Calculated properties

Formula	Space group	System	Theory	Remark	Result
ordered Zn0.5Hg0.5Se	Cm, monoclinic	-	SevenNet-0+D3(BJ) (machine-learned potential)	-	shear modulus (Hill average) 12.92 GPa; Young's modulus (Hill average) 35.86 GPa; highest zone-centre vibration of the computed cell 201.3 cm⁻¹; Poisson's ratio (Hill average) 0.388; longitudinal speed of sound in a polycrystal 3.229 km/s; transverse speed of sound in a polycrystal 1.381 km/s
Cu2 S4 V1	P-42m, tetragonal	-	r2SCAN+D3(BJ)	-	volume 20.2 Å³ per atom
Ag5 Zr1	C2/m, monoclinic	Au dopant on an Ag site (next to 12 Ag), 1/30 substitution	r2SCAN+SOC	doubtful: it includes the strain energy of another functional's geometry	substitution energy -0.15 eV
Ca3 In3 Mg2	Immm, orthorhombic	(010) surface plane, 9.8-Å-thick slab	GGA-PBEsol	-	work function 3.28 eV
Al2 Hf1 Sc4	R-3m, rhombohedral	(11-20) surface plane, 9.6-Å-thick slab	HSE	doubtful: it includes the strain energy of another functional's geometry	surface energy 1.34 J/m²
Co3 Fe1 Mn1 Ni3	Pmmm, orthorhombic	Mg dopant on a Mn site, 1/4 substitution	GGA-PBEsol	-	substitution energy 0.47 eV
Rh1 Zn1	-	(110)-oriented film, approx. thickness 10 Å, Au instead of the outermost Rh	OFR2	doubtful	density of states within about 0.2 eV of the Fermi level 0.427 states/eV per atom
Ca1 Cl1 O1	C2/m, monoclinic	2D sheet, 2-layer stack	r2SCAN+D3(BJ)	-	ionization potential 7.69 eV